Ir growth on Ir(111) by thermal ALD with alternating (EtCp)Ir(cod) and O₃ pulses, doses: 10 Pa for 2 s then 100 Pa for 10 s, with 5 s purges, cod: 1,5-cyclooctadiene / a mean-field microkinetic model on optB88-vdW//rev-vdW-DF2 (worse than guessing on published processes) (remark: this model missed its lab check; the model has no sink for the precursor's carbon, so any that stays limits growth; saturation is unsure, as dense layers rebuild the surface; no growth of Ir, with solid IrO2 favoured; that may be false, as this functional puts deposition too far uphill) / net Ir GPC at 100 °C 0.00 atoms/nm² / net Ir GPC at 200 °C 0.00 atoms/nm²